According to B2GP-PLYP-D3(BJ)//ωB97X-D3(BJ), the gas-phase dissociative electron attachment e⁻ + AcOnBu → nBu + OAc⁻ (parent molecule: butyl acetate) (remark: not checked against measurements) has a thermochemical threshold at 0 K of 0.54 eV.

According to B2GP-PLYP-D3(BJ)//ωB97X-D3(BJ), the gas-phase dissociative electron attachment e⁻ + Si(OMe)3(OtBu) → Si(OMe)3 + OtBu⁻ (remark: not checked against measurements) has a thermochemical threshold at 0 K of 3.61 eV.

According to B2GP-PLYP-D3(BJ)//ωB97X-D3(BJ), the gas-phase ion-pair formation e⁻ + InH2(NEtMe) → InH2⁻ + NEtMe⁺ (rearranged) + e⁻ (remark: not checked against measurements) has a thermochemical threshold at 0 K of 6.60 eV.

At the ωB97M-V//ωB97X-D3(BJ) level, e + RuCl₃Br → Br + RuCl₃+ + 2e (dissociative ionization, gas phase) (remark: not checked against measurements; a ground state's spin is unsure) shows a thermochemical threshold at 0 K of 11.52 eV.

According to ωB97M-V//ωB97X-D3(BJ), the reaction SnF(OH)$_{3}$(g) + e⁻ → SnF(OH)$_{2}$⁺(g) + OH⁻(g) + e⁻ (remark: not checked against measurements) has a thermochemical threshold at 0 K of 10.68 eV.

At the PBE0-D3(BJ)//ωB97X-D3(BJ) level, the gas-phase ion-pair formation e⁻ + WOI2 → WOI⁺ + I⁻ + e⁻ (remark: not checked against measurements) shows a thermochemical threshold at 0 K of 8.60 eV.

At the ωB97M-V//ωB97X-D3(BJ) level, WO$_{2}$⁻ formation by electron attachment to gas-phase WO$_{2}$H with loss of a neutral hydrogen atom (remark: not checked against measurements) shows a thermochemical threshold at 0 K of 1.14 eV.

At the ωB97M-V//ωB97X-D3(BJ) level, the gas-phase electron–SnHBr$_{2}$ collision process yielding the SnBr$_{2}$⁺ fragment ion, a neutral H atom and 2 free electrons (remark: not checked against measurements) shows a thermochemical threshold at 0 K of 10.60 eV.